{"compound": "Ta5Ge3", "space_group": "I4/mcm", "method": "r²SCAN", "remark": "without LO-TO splitting", "ω_max(Γ) [1/cm]": 301}
{"compound": "ZrCrSi", "space_group": "Pnma", "method": "r²SCAN", "root-mean-square displacement of Zr along one axis at 298 K [Å]": 0.062, "root-mean-square displacement of Cr along one axis at 298 K [Å]": 0.074, "root-mean-square displacement of Si along one axis at 298 K [Å]": 0.070}